Calculated properties

When a rearranged form of amorphous SiO2 with OH, after adsorbing 2.8 HF per nm² (1.45 nm² cell) is calculated with r2SCAN+rVV10 (remark: a rebuilt layer, which a real surface needn't reach; from a provisional projection; one patch of a glass that a learned potential made), the ICOHP_avg,before of retained Si–O back bonds for surface Si that ends up bonded to 1 added F is -8.91 eV and the mean ICOHP of remaining silicon–oxygen back bonds after the modification at surface Si attached to 1 added F is -8.98 eV.
We ran r2SCAN+rVV10 on hydroxylated monoclinic HfO2(001) with 7.6 μ-OH per nm², after adsorbing 7.6 HCl/nm² (surface area of 1.05 nm² per cell) (remark: from a provisional projection) and found that its ICOHP_avg,before of retained Hf–O back bonds for surface Hf that ends up bonded to 1 added Cl is -5.05 eV and its mean ICOHP of remaining hafnium–oxygen back bonds after the modification at surface Hf attached to 1 added Cl is -4.53 eV.
We ran r2SCAN+rVV10 on the initially clean α-Al2O3(0001) surface after adsorption of 0.7 HF molecules per nm² (surface area of 1.37 nm² per cell) (remark: from a provisional projection) and found that its ICOHP_avg,before of retained Al–O back bonds for surface Al that ends up bonded to 1 added F is -6.94 eV and its mean ICOHP of remaining aluminum–oxygen back bonds after the modification at surface Al attached to 1 added F is -5.68 eV.
We ran r2SCAN+rVV10 on OH-covered m-ZrO2(-111) with 4.5 nm⁻² bridge-bonded OH, after one-for-one Br-for-OH exchange of 4.5 OH nm⁻² (surface area of 1.33 nm² per cell) (remark: from a provisional projection) and found that its ICOHP_avg,before of retained Zr–O back bonds for surface Zr that ends up bonded to 1 added Br is -3.95 eV and its mean ICOHP of remaining zirconium–oxygen back bonds after the modification at surface Zr attached to 1 added Br is -4.03 eV.
When initially clean w-ZnO(10-10) with 6.0 nm⁻² O exchanged for S (surface area of 1.34 nm² per cell) is calculated with r2SCAN+rVV10 (remark: from a provisional projection), the ICOHP_avg,before of retained Zn–O back bonds for surface Zn that ends up bonded to 1 added S is -2.06 eV and the mean ICOHP of remaining zinc–oxygen back bonds after the modification at surface Zn attached to 1 added S is -1.94 eV.
When initially bare anatase TiO2(101), after replacing 7.8 O per nm² by S (surface area of 1.16 nm² per cell) is calculated with r2SCAN+rVV10 (remark: from a provisional projection), the ICOHP_avg,before of retained Ti–O back bonds for surface Ti that ends up bonded to 2 added S is -4.17 eV and the mean ICOHP of remaining titanium–oxygen back bonds after the modification at surface Ti attached to 2 added S is -4.38 eV.
When a rearranged form of amorphous InGaZnO4 with OH, after replacing 5.2 OH per nm² by F (1.16 nm² cell) is calculated with r2SCAN+rVV10 (remark: from a provisional projection; one patch of a glass that a learned potential made), the ICOHP_avg,before of retained Ga–O back bonds for surface Ga that ends up bonded to 1 added F is -5.75 eV and the mean ICOHP of remaining gallium–oxygen back bonds after the modification at surface Ga attached to 1 added F is -5.81 eV.
We ran r2SCAN+rVV10 on the initially clean α-MoO3(010) surface after adsorption of 7.0 HF molecules per nm² (surface area of 1.29 nm² per cell) (remark: a rebuilt layer, which a real surface needn't reach; from a provisional projection; the slab may be too thin) and found that its ICOHP_avg,before of retained Mo–O back bonds for surface Mo that ends up bonded to 1 added F is -5.58 eV and its mean ICOHP of remaining molybdenum–oxygen back bonds after the modification at surface Mo attached to 1 added F is -6.74 eV.
When hydroxylated bixbyite Y2O3(111), with 3.1 bridging OH per nm², after replacing 0.5 OH per nm² by Cl (1.94 nm² cell) is calculated with r2SCAN+rVV10 (remark: from a provisional projection), the ICOHP_avg,before of retained Y–O back bonds for surface Y that ends up bonded to 1 added Cl is -3.66 eV and the mean ICOHP of remaining yttrium–oxygen back bonds after the modification at surface Y attached to 1 added Cl is -3.73 eV.
When a hydroxyl-terminated MgO(111) slab (13.1 bridging OH/nm²) that has adsorbed 4.4 HF/nm² (surface area of 0.92 nm² per cell) is calculated with r2SCAN+rVV10 (remark: a rebuilt layer, which a real surface needn't reach; from a provisional projection), the ICOHP_avg,before of retained Mg–O back bonds for surface Mg that ends up bonded to 1 added F is -1.42 eV and the mean ICOHP of remaining magnesium–oxygen back bonds after the modification at surface Mg attached to 1 added F is -1.43 eV.
We ran r2SCAN+rVV10 on a rearranged bare (010)-oriented beta-Ga2O3 surface that has adsorbed 15.3 × 10¹⁴ HF molecules/cm² (surface area of 1.37 nm² per cell) (remark: a rebuilt layer, which a real surface needn't reach; from a provisional projection) and found that its ICOHP_avg,before of retained Ga–O back bonds for surface Ga that ends up bonded to 2 added F is -4.66 eV and its mean ICOHP of remaining gallium–oxygen back bonds after the modification at surface Ga attached to 2 added F is -4.66 eV.
When chlorine-modified In2O3(111) (bixbyite, bare starting surface, 5.1 substitutions/nm², each replacing one O with 2 Cl) (surface area of 1.78 nm² per cell) is calculated with r2SCAN+rVV10 (remark: a rebuilt layer, which a real surface needn't reach; from a provisional projection), the ICOHP_avg,before of retained In–O back bonds for surface In that ends up bonded to 3 added Cl is -3.45 eV and the mean ICOHP of remaining indium–oxygen back bonds after the modification at surface In attached to 3 added Cl is -3.51 eV.